Calculated properties

Crystal & Symmetry & Functional & Cell volume per atom [Å³ per atom] \\
\hline
rubidium lithium thorium chloride (RbLiThCl6) & P-31c & r²SCAN+rVV10 & 32 \\
Ta6Nb5 intermetallic & C2/m & DFT-r2SCAN & 18 \\
Sc4TaN5 & Immm & DFT-r2SCAN & 11 \\
Sc3Cu2Ga4 & C2/m & DFT-r2SCAN & 17 \\
Al2Cl2I6Mn & C2/m & r²SCAN+U+rVV10 & 37 \\
copper tin fluoride (Cu3SnF8) & C222 & r²SCAN+U & 15 \\
BO3Sb & P2_1/c & r²SCAN+rVV10 & 13 \\
Al2B2Fe5Si & Pm & DFT-r2SCAN & 10 \\